First-principles data

Task: estimate the LAK on r²SCAN geometries result for an O atom (bonded to 2 In, 1 Ga and 1 Zn at 1.90 to 2.25 Å) in amorphous oxide with a metal composition of In:Ga:Zn = 2:1:1 (defect-free quenched configuration #6) (remark: such values missed their lab check; a learned potential made the glass).
Answer: ¹⁷O quadrupolar coupling constant C_Q -2.58 MHz

Task: estimate the RPBE on r²SCAN geometries result for a recoiling N atom in Si3N4 (β-Si3N4 structure, off the threefold axes, bonded to 3 Si, 182-atom cell at 0 K, kicked along [0.21 -0.78 0.57 1], 27° from pointing at a bonded neighbour, on a line that passes 0.8 Å from the Si atom 1.5 Å ahead, one trajectory after a recoil of 24.8 eV) (remark: not checked against measurements).
Answer: trajectory maximum of E_pot − E_pot(perfect crystal) 17.91 eV

Q: What does rev-vdW-DF2 give for TaCl2* + H* → TaCl* + HCl* on Al-terminated Al3Ta(110) (remark: this method missed its lab check; only an estimate, as no saddle converged)?
A: The activation energy Ea (reference: reactants adsorbed separately) is 1.96 eV.

Task: estimate the HSE06 ΔSCF on r²SCAN geometries result for a beryllium–oxygen divacancy (Va_Be–Va_O) in α-beryllium oxide (charge -2, atom: Be with 3 O at 1.69 to 1.71 Å, 1.5 Å from the defect) (remark: such values missed their lab check, which had only other elements).
Answer: Be 1s core-level shift relative to the perfect crystal -1.96 eV

Q: What does B2GP-PLYP-D3(BJ)//ωB97X-D3(BJ) give for the YCl3⁻ + AsH3 channel of dissociative attachment to YCl3(AsH3) in the gas phase (remark: not checked against measurements)?
A: The thermochemical threshold at 0 K is -0.64 eV.

Task: estimate the r²SCAN+rVV10 on rev-vdW-DF2 geometries result for an ordered monolayer of the sulfonic acid C8H18O3S (R-SO3H → RSO3* + H*, R = octyl, H* on a surface anion) on TiO2(101) (anatase, clean surface) (remark: not checked against measurements; a small difference, which magnifies errors).
Answer: differential reaction energy per molecule from 2.58 to 3.45 molecules/nm² (negative = favorable) -2.2 eV and differential reaction energy per molecule from 3.45 to 5.17 molecules/nm² (negative = favorable) -1.5 eV

Task: estimate the HSE06 on r²SCAN geometries result for a Zn atom (bonded to 3 O and 1 H; to 4 O without the defect; 1.77 Å from the defect) at interstitial H (charge -1; as H on metal; nearest metals Ga at 1.6 Å, Zn at 1.8 Å, Zn at 2.9 Å, Zn at 3.2 Å and Zn at 3.3 Å) in amorphous form of InGaZnO4 (remark: such values missed their lab check; a learned potential made the glass; the structure isn't a minimum in HSE06; usually not the lowest form at this charge).
Answer: QCC C_Q for Zn-67 36.2 MHz

Q: What does RPBE//rev-vdW-DF2 give for the reaction Al(CH3)3* + MoO2Cl2* → Al(CH3)3Cl* + MoO2Cl* on Mo(321) (remark: this method puts whole depositions too far uphill)?
A: The energy change of the surface reaction, each species adsorbed on its own is 0.79 eV.